TiNbPd₂Si₂ in Pmn2₁, As_Si (next to 2 Nb, 4 Pd and 3 Ti), doped with 25% arsenic by GGA-PBEsol (remark: doubtful: the average over energy may be far from the value at the Fermi level itself, and can even change the other way) => electronic DOS in a window of about ±0.4 eV centered on the Fermi energy 0.607 states/eV per atom
Cr2InSe4 in I41/amd, Al substituting for In, 1 in 4 by HISS => electronic DOS in a window of about ±0.4 eV centered on the Fermi energy 0.040 states/eV per atom, near-EF spin polarization 93.82 %, total magnetization of the cell 28 μ_B, largest on-site spin moment 3.705 μ_B
Ca₂IrAgC in P4/mmm by GGA-PBEsol => electronic DOS in a window of about ±0.4 eV centered on the Fermi energy 0.370 states/eV per atom
BaMg₆Al₂ in P4/mmm, Sn_Mg (12-fold site), sublattice concentration 1/48 by BLYP => electronic DOS in a window of about ±0.4 eV centered on the Fermi energy 0.434 states/eV per atom
Ta₃PbS₆ in P6₃/mcm, neutral Pb_S, 40-atom host supercell by r²SCAN+SOC => electronic DOS in a window of about ±0.4 eV centered on the Fermi energy 0.300 states/eV per atom
CaNi₃Si₂ in P6/mmm by AM05 => electronic DOS in a window of about ±0.4 eV centered on the Fermi energy 0.559 states/eV per atom
MnCoPd6 in P4/mmm, neutral O interstitial, 32-atom cell by GGA-PBEsol => electronic DOS in a window of about ±0.4 eV centered on the Fermi energy 1.133 states/eV per atom, near-EF spin polarization -33.55 %, largest on-site spin moment 3.855 μ_B
TaWMoSi₆ in I4mm by HSE => electronic DOS in a window of about ±0.4 eV centered on the Fermi energy 0.162 states/eV per atom
ZrCrAlC in P-6m2, neutral Al vacancy (18-fold site), 32-atom cell by optB88-vdW => electronic DOS in a window of about ±0.4 eV centered on the Fermi energy 0.678 states/eV per atom, near-EF spin polarization 13.39 %, total magnetization of the cell 12.47 μ_B, largest on-site spin moment 1.799 μ_B
Ca2Cu3Ga2 in C2/m, Sn substituting for Ga, 1 in 8 by r²SCAN+SOC => electronic DOS in a window of about ±0.4 eV centered on the Fermi energy 0.417 states/eV per atom
TiTaWAl in F-43m, Zr substituting for Ti, 1 in 8 by GGA-PBEsol => electronic DOS in a window of about ±0.4 eV centered on the Fermi energy 0.630 states/eV per atom
Pd₉Al₂Bi in P4/mmm, Cu_Pd (site 1 of 4), sublattice concentration 1/36 by HSE12s => electronic DOS in a window of about ±0.4 eV centered on the Fermi energy 0.352 states/eV per atom